Compound; Case; Functional; Remark; Result
elementary step CH3C(CH2)(CH3)N* + * → CH3C(CH2)CH3* + N* on Mo3Si(110) with Si termination; -; harmonic transition-state theory on RPBE//rev-vdW-DF2; -; "log10 of the forward rate constant in s⁻¹ (200 °C) 5.3; log10 of the forward rate constant in s⁻¹ (300 °C) 6.9; log10 of the forward rate constant in s⁻¹ (400 °C) 8.0; log10 of the backward rate constant in s⁻¹ (300 °C, per site at unit coverages) 10.9"
reaction SiFI* → SiF* + I* on Ru/Si-terminated CsCl-type RuSi(110); -; harmonic transition-state theory on r²SCAN+rVV10//rev-vdW-DF2; the same calculation in rev-vdW-DF2 missed its lab check on barriers; "log10 of the forward rate constant in s⁻¹ (200 °C) 11.7; log10 of the forward rate constant in s⁻¹ (300 °C) 11.8; log10 of the forward rate constant in s⁻¹ (400 °C) 11.8; log10 of the backward rate constant in s⁻¹ (300 °C, per site at unit coverages) 8.0"
reaction AlBr* + H* → Al* + HBr* on Al/Sc-terminated Al3Sc(111); -; harmonic transition-state theory on r²SCAN+rVV10//rev-vdW-DF2; "the same calculation in rev-vdW-DF2 missed its lab check on barriers; only an estimate, as no saddle converged"; "log10 of the forward rate constant in s⁻¹ (200 °C, per site at unit coverages) -6.6; log10 of the forward rate constant in s⁻¹ (300 °C, per site at unit coverages) -2.9; log10 of the forward rate constant in s⁻¹ (400 °C, per site at unit coverages) -0.3"
reaction RuF* → Ru* + F* on Ru(0001) precovered with 7.9 SiF per nm²; 1.02 nm² cell; harmonic transition-state theory on r²SCAN+rVV10//rev-vdW-DF2; "the same calculation in rev-vdW-DF2 missed its lab check on clean surfaces' barriers; the layer rearranges into a lower form than its reference; the layer has a lower arrangement that the search missed; the barrier may be too high, as the path starts above the reactants' lowest state; counts from the reactant's rearranged layer; the top may be too high, as its layer is in a higher form than the reactant's; the search may have missed a lower arrangement of the layer; a lower path, on which other bonds change too, may exist"; "log10 of the forward rate constant in s⁻¹ (200 °C) -7.7; log10 of the forward rate constant in s⁻¹ (300 °C) -4.2; log10 of the forward rate constant in s⁻¹ (400 °C) -1.7"
the reaction Al(CH3)3* + CuI* → Al(CH3)3I* + Cu* on Al-terminated θ-CuAl2(001); -; harmonic transition-state theory on optB88-vdW//rev-vdW-DF2; "the same calculation in rev-vdW-DF2 missed its lab check on barriers; only an estimate, as no saddle converged; further bonds break past the saddle"; "log10 of the forward rate constant in s⁻¹ (200 °C, per site at unit coverages) 4.4; log10 of the forward rate constant in s⁻¹ (300 °C, per site at unit coverages) 5.7; log10 of the forward rate constant in s⁻¹ (400 °C, per site at unit coverages) 6.5"
the reaction HN(CH3)2* → N(CH3)2* + H* on Al-terminated RuAl(100); -; harmonic transition-state theory on r²SCAN+rVV10//rev-vdW-DF2; the same calculation in rev-vdW-DF2 missed its lab check on barriers; "log10 of the forward rate constant in s⁻¹ (200 °C) 4.3; log10 of the forward rate constant in s⁻¹ (300 °C) 5.9; log10 of the forward rate constant in s⁻¹ (400 °C) 7.0; log10 of the backward rate constant in s⁻¹ (300 °C, per site at unit coverages) 6.2; log10 of the reaction probability per collision from the gas (300 °C) -1.2"
IrCl(CO)3(a) + SiI3(a) → Ir(CO)3(a) + SiClI3(a) step at the silicon-terminated (011) plane of IrSi (indexed with b < a < c); -; harmonic transition-state theory on rev-vdW-DF2; "this method missed its lab check on barriers; further bonds break past the saddle"; "log10 of the forward rate constant in s⁻¹ (200 °C, per site at unit coverages) 0.8; log10 of the forward rate constant in s⁻¹ (300 °C, per site at unit coverages) 2.9; log10 of the forward rate constant in s⁻¹ (400 °C, per site at unit coverages) 4.3; log10 of the backward rate constant in s⁻¹ (300 °C, per site at unit coverages) 12.2"
surface dissociation step CH3CHCHC* + * → CH3CCHC* + H* on Co/Si-terminated CoSi(100); -; harmonic transition-state theory on RPBE//rev-vdW-DF2; -; "log10 of the forward rate constant in s⁻¹ (200 °C) 5.7; log10 of the forward rate constant in s⁻¹ (300 °C) 7.0; log10 of the forward rate constant in s⁻¹ (400 °C) 7.9; log10 of the backward rate constant in s⁻¹ (300 °C, per site at unit coverages) 8.1"
the reaction Al(N(CH3)2)2* + RhCl3* → Al(N(CH3)2)2Cl* + RhCl2* on Al/Rh-terminated RhAl(110); -; harmonic transition-state theory on RPBE//rev-vdW-DF2; "the path may rise further; only an estimate, as no saddle converged"; "log10 of the forward rate constant in s⁻¹ (200 °C, per site at unit coverages) 11.4; log10 of the forward rate constant in s⁻¹ (300 °C, per site at unit coverages) 11.7; log10 of the forward rate constant in s⁻¹ (400 °C, per site at unit coverages) 11.9; log10 of the backward rate constant in s⁻¹ (300 °C, per site at unit coverages) 2.2"
the reaction Mo(NH2)Cl3* → MoCl3* + NH2* on Mo/N-terminated β-Mo2N(001); -; harmonic transition-state theory on rev-vdW-DF2; this method missed its lab check on barriers; "log10 of the forward rate constant in s⁻¹ (200 °C) 1.5; log10 of the forward rate constant in s⁻¹ (300 °C) 3.5; log10 of the forward rate constant in s⁻¹ (400 °C) 4.9; log10 of the backward rate constant in s⁻¹ (300 °C, per site at unit coverages) 8.7"
decomposition of surface-bound CO to atomic C and O on the silicon-terminated (111) facet of CoSi2; -; harmonic transition-state theory on rev-vdW-DF2; "this method missed its lab check on barriers; the surface itself rearranges; a much lower path may exist"; "log10 of the forward rate constant in s⁻¹ (200 °C) -10.5; log10 of the forward rate constant in s⁻¹ (300 °C) -6.6; log10 of the forward rate constant in s⁻¹ (400 °C) -3.9; log10 of the backward rate constant in s⁻¹ (300 °C, per site at unit coverages) 7.0; log10 of the reaction probability per collision from the gas (300 °C) -9.7"
the reaction CH3CH2C* → CH3CHC* + H* on Ni/Si-terminated NiSi(010) (axes b < a < c); -; harmonic transition-state theory on RPBE//rev-vdW-DF2; -; "log10 of the forward rate constant in s⁻¹ (200 °C) 6.0; log10 of the forward rate constant in s⁻¹ (300 °C) 7.1; log10 of the forward rate constant in s⁻¹ (400 °C) 7.9; log10 of the backward rate constant in s⁻¹ (300 °C, per site at unit coverages) 6.2"
the reaction CH3C(CH2)N* → CH3C(CH)N* + H* on Al/Ni-terminated NiAl(110); -; harmonic transition-state theory on optB88-vdW//rev-vdW-DF2; the same calculation in rev-vdW-DF2 missed its lab check on barriers; "log10 of the forward rate constant in s⁻¹ (200 °C) 6.1; log10 of the forward rate constant in s⁻¹ (300 °C) 7.3; log10 of the forward rate constant in s⁻¹ (400 °C) 8.2; log10 of the backward rate constant in s⁻¹ (300 °C, per site at unit coverages) 8.3"
SiF2_ads → SiF_ads + F_ads on silicon-terminated TiSi2(111) with the C54 structure; -; harmonic transition-state theory on optB88-vdW//rev-vdW-DF2; "the same calculation in rev-vdW-DF2 missed its lab check on barriers; the surface itself rearranges"; "log10 of the forward rate constant in s⁻¹ (200 °C) 2.5; log10 of the forward rate constant in s⁻¹ (300 °C) 4.2; log10 of the forward rate constant in s⁻¹ (400 °C) 5.3; log10 of the backward rate constant in s⁻¹ (300 °C, per site at unit coverages) 8.8; log10 of the reaction probability per collision from the gas (300 °C) 0.0"
Ti(CH3CH(CH2)CH3)(CH3)Cl2* → Ti(CH3)Cl2* + CH3CH(CH2)CH3* on the Al-terminated γ-TiAl(110) surface; -; harmonic transition-state theory on RPBE//rev-vdW-DF2; "the saddle has no imaginary mode on a rigid slab; may include the slab's own magnetism"; "log10 of the forward rate constant in s⁻¹ (200 °C) 8.3; log10 of the forward rate constant in s⁻¹ (300 °C) 9.2; log10 of the forward rate constant in s⁻¹ (400 °C) 9.9"
Mo(CH2CHCHCH2)3* → Mo(CH2CHCHCH2)2(CH2CHCCH2)* + H* on Mo(110); -; harmonic transition-state theory on r²SCAN+rVV10//rev-vdW-DF2; the same calculation in rev-vdW-DF2 missed its lab check on barriers; "log10 of the forward rate constant in s⁻¹ (200 °C) 9.1; log10 of the forward rate constant in s⁻¹ (300 °C) 9.9; log10 of the forward rate constant in s⁻¹ (400 °C) 10.4; log10 of the backward rate constant in s⁻¹ (300 °C, per site at unit coverages) 2.5; log10 of the reaction probability per collision from the gas (300 °C) 0.0"
reaction ring-C6* → chain-C6* on Si-terminated PtSi(011) (axes b < a < c); chain-C6: a chain of bare carbon atoms, ring-C6: a ring of bare carbon atoms; harmonic transition-state theory on r²SCAN+rVV10//rev-vdW-DF2; "the same calculation in rev-vdW-DF2 missed its lab check on barriers; the surface itself rearranges"; "log10 of the forward rate constant in s⁻¹ (200 °C) 9.7; log10 of the forward rate constant in s⁻¹ (300 °C) 10.3; log10 of the forward rate constant in s⁻¹ (400 °C) 10.8; log10 of the backward rate constant in s⁻¹ (300 °C) -1.9"
CHNH(ads) → CH(ads) + NH(ads) on TiSi(210) (Si termination, cell axes b < c < a); -; harmonic transition-state theory on r²SCAN+rVV10//rev-vdW-DF2; the same calculation in rev-vdW-DF2 missed its lab check on barriers; "log10 of the forward rate constant in s⁻¹ (200 °C) 4.7; log10 of the forward rate constant in s⁻¹ (300 °C) 6.3; log10 of the forward rate constant in s⁻¹ (400 °C) 7.3; log10 of the backward rate constant in s⁻¹ (300 °C, per site at unit coverages) -3.5"
surface reaction AlF(ads) → Al(ads) + F(ads) on Rh(211); -; harmonic transition-state theory on optB88-vdW//rev-vdW-DF2; the same calculation in rev-vdW-DF2 missed its lab check on barriers; "log10 of the forward rate constant in s⁻¹ (200 °C) -5.5; log10 of the forward rate constant in s⁻¹ (300 °C) -2.3; log10 of the forward rate constant in s⁻¹ (400 °C) -0.1; log10 of the backward rate constant in s⁻¹ (300 °C, per site at unit coverages) 9.0; log10 of the reaction probability per collision from the gas (300 °C) 0.0"
SiF2I(ads) → SiF2(ads) + I(ads) on Si-terminated tetragonal MoSi2(112); -; harmonic transition-state theory on rev-vdW-DF2; "this method missed its lab check on barriers; further bonds break past the saddle"; "log10 of the forward rate constant in s⁻¹ (200 °C) 6.1; log10 of the forward rate constant in s⁻¹ (300 °C) 7.2; log10 of the forward rate constant in s⁻¹ (400 °C) 8.0; log10 of the backward rate constant in s⁻¹ (300 °C, per site at unit coverages) 4.7"
reaction SiH4* + Cl* → SiH3* + HCl* on Si-terminated ZrSi2(021) (axes c < a < b); -; harmonic transition-state theory on rev-vdW-DF2; "this method missed its lab check on barriers; probably too high; only an estimate, as no saddle converged"; "log10 of the forward rate constant in s⁻¹ (200 °C, per site at unit coverages) -1.5; log10 of the forward rate constant in s⁻¹ (300 °C, per site at unit coverages) 0.9; log10 of the forward rate constant in s⁻¹ (400 °C, per site at unit coverages) 2.7; log10 of the backward rate constant in s⁻¹ (300 °C, per site at unit coverages) 6.6"
Langmuir–Hinshelwood step H2* + Cl* → HCl* + H* on Si-terminated tetragonal WSi2(112); -; harmonic transition-state theory on optB88-vdW//rev-vdW-DF2; the same calculation in rev-vdW-DF2 missed its lab check on barriers; "log10 of the forward rate constant in s⁻¹ (200 °C, per site at unit coverages) -3.4; log10 of the forward rate constant in s⁻¹ (300 °C, per site at unit coverages) -1.2; log10 of the forward rate constant in s⁻¹ (400 °C, per site at unit coverages) 0.3; log10 of the backward rate constant in s⁻¹ (300 °C, per site at unit coverages) 8.1"
bimolecular surface step from Al(CH3CH(CH2)CH3)3* + TiCl4* to Al(CH3CH(CH2)CH3)3Cl* + TiCl3* on Al3Ti(110) terminated by Al atoms; -; harmonic transition-state theory on rev-vdW-DF2; "this method missed its lab check on barriers; the saddle is only one stage's, and another may be higher; DFT didn't follow the whole path"; "log10 of the forward rate constant in s⁻¹ (200 °C, per site at unit coverages) -0.3; log10 of the forward rate constant in s⁻¹ (300 °C, per site at unit coverages) 2.2; log10 of the forward rate constant in s⁻¹ (400 °C, per site at unit coverages) 4.0; log10 of the backward rate constant in s⁻¹ (300 °C, per site at unit coverages) 3.5"
the reaction CHNH2* → NH2* + CH* on Al/Co-terminated CoAl(110); -; harmonic transition-state theory on rev-vdW-DF2; this method missed its lab check on barriers; "log10 of the forward rate constant in s⁻¹ (200 °C) 8.5; log10 of the forward rate constant in s⁻¹ (300 °C) 9.5; log10 of the forward rate constant in s⁻¹ (400 °C) 10.1; log10 of the backward rate constant in s⁻¹ (300 °C, per site at unit coverages) 3.1"